r2SCAN+rVV10 predicts that the etch step *NiBr + *Br → NiBr2(g) (the Ni is an adatom, and takes Br from the terrace) on NiAl(110) at a terrace Br density of 1.1 per nm² (simulation cell with a 0.92 nm² cross-section parallel to the surface) (remark: the open-shell product is less sure) has a zero-point contribution to ΔE_rxn to the separated products of -0.02 eV.
HSE06 on r2SCAN+rVV10 geometries gives polar orthorhombic (Pca21) Hf0.5Zr0.5O2 with Sc on 6.25% of the cation sites and compensating vacancies on 1.56% of the O sites ((111) film, +1% biaxial strain, one Hf15Zr15Sc2O63 SQS, lowest-barrier unconstrained switching path found, 32 f.u.) a theoretical band gap (at the transition state) of 5.53 eV.
a collision-limit estimate on r2SCAN-D4//PBE0-D3(BJ) gives the gas-phase reaction TiCl4(NMe3) → TiCl4 + NMe3 (remark: not checked against measurements) an upper-bound log10 k(p→∞) at 200 °C, with k in s⁻¹ of 11.9.
r2SCAN predicts that interstitial H in amorphous In-Zn oxide (In:Zn = 1:5) (charge +1, as a hydroxyl whose O is bonded to Zn at 1.97 Å, Zn at 2.03 Å, Zn at 2.10 Å, with the next O 2.08 Å from H) (remark: a learned potential made the glass; this method's wavenumbers just missed their lab check) has an O-H stretching mode frequency (harmonic) of 3620 cm-1, an O-H bond length of 0.969 Å and a Bader charge on H of 0.57 e.
HSE06 ΔSCF on r2SCAN+rVV10 geometries predicts that a C atom (in C12H15HfO; bonded to 3 C and Hf; one of 2 alike) of the adsorbed product of the step O-Hf(MeCp)2(OMe)* + H2O → O-Hf(MeCp)2(OH)* + MeOH (earlier: Hf(MeCp)2Me(OMe) binds at O-H and loses Me as CH4) on hydroxylated monoclinic HfO2(-111), with 2.3 terminal OH and 2.3 bridging OH per nm² (coverage 0.76 per nm²) (remark: not checked against measurements; the product may have lower forms) has a core-level C 1s binding-energy shift (relative to C bonded to 3 C and Hf in gaseous Hf(MeCp)2Me(OMe)) of -0.08 eV.
r2SCAN gives D022 Al3Ti (I4/mmm) (Al3Ti-type structure) (remark: not checked against measurements) an electron-phonon coupling constant λ of 0.171, a λ_tr along the a axis of 0.189, a λ_tr,c of 0.168 and an ω_log of 30.8 meV.
RPBE//r2SCAN+rVV10 predicts that the reaction Si3H8(g) + H* → SiH3* + Si2H6(g) (exchange with a surface group; the molecule's Si atom gives one of its own H atoms to the leaving group, and takes the surface's) at a surface Si atom on strained Si0.75Ge0.25(001)-(2×1):H, lattice-matched in plane to Si (strain −1.0%) (cell cross-section 2.36 nm² parallel to the surface) (remark: not checked against measurements; one random arrangement of the alloy) has an adsorption energy of the reactant before it reacts (negative values mean binding) of 0.44 eV, a reaction energy ΔE, separated reactants → separated products of -0.07 eV, a pre-desorption reaction energy, from separated reactants to adsorbed products of 0.17 eV and a desorption energy of the gaseous product of -0.25 eV.
r2SCAN on r2SCAN+rVV10 geometries gives an F atom (bonded to Si of the surface; one of 3 alike) of reacted SF6 (split into F3S (on Si) and 3 × F (on Si)) on bare Si(100) in the p(2×2) buckled-dimer reconstruction (adsorbate coverage of 0.85 per nm²) (remark: other products may be lower) a Bader charge on F in the ground state of -0.85 e, a final-state Bader charge of F, including the core-hole charge of -0.05 e and a core-hole-induced increase in the adsorbate's Bader electron count (overestimates CT) of 0.15.
HSE06 predicts that a Ge dangling bond (backed by three Ge) with added H near the interface of nitrided GeO2 on Ge(001) (distance from interface 1 into the Ge: 0.9 Å) (remark: one site in one model; a lower structure may be missing; not checked against measurements) has an energy released on binding a free H atom, with the defect in charge state 0 both before and after of 3.03 eV, a binding energy relative to an isolated H atom with the Fermi level at the Ge valence band maximum (positive = bound) of 3.03 eV, a binding energy relative to an isolated H atom with the Fermi level at Ge midgap (positive = bound) of 2.70 eV and a H binding energy with respect to the isolated atom, Fermi energy at the conduction-band edge of Ge (positive if binding is favourable) of 2.37 eV.
LAK on r2SCAN geometries predicts that a Ga atom (neighbours O at 1.78, 1.89 and 1.90 Å; H at 1.58 Å; nearest metal Zn at 3.07 Å; 1.58 Å from the defect) at an O vacancy holding one H (charge -1; as H on metal; the missing O was bonded to 1 In, 2 Ga and 1 Zn; nearest metals Ga at 1.8 Å, In at 2.5 Å, Ga at 2.5 Å, Zn at 2.7 Å and Zn at 2.9 Å) in low-density a-InGaZnO4 (ρ = 5.53 g/cm³) (remark: such values missed their lab check; a learned potential made the glass; it may ionize in a larger cell; metals trap two of the electrons, and in HSE06 such forms are almost never as stable as charge +1; includes a lasting rearrangement of the glass) has a C_Q (e²qQ/h) of ⁷¹Ga of -25.3 MHz and a quadrupolar asymmetry of 0.35.
rev-vdW-DF2//r2SCAN+rVV10 predicts that SiH4 adsorbed on methylated amorphous SiO2 with 2.8 Si-CH3/nm² and 1.4 OH/nm² (model of SiOCH) (cell footprint 1.45 nm²) (remark: not checked against measurements; one patch of a glass that a learned potential made; the slab may have a lower form) has a molecular adsorption energy (negative if bound) of -0.29 eV.
HSE06 on r2SCAN geometries gives an O atom (bonded to 3 In and 1 Zn at 2.10 to 2.49 Å) in amorphous phase of In-Ga-Zn-O with 3:1:2 cation stoichiometry (undefected host, quenched structure no. 3) (remark: such values missed their lab check; a learned potential made the glass) a ¹⁷O QCC (C_Q) of 4.00 MHz.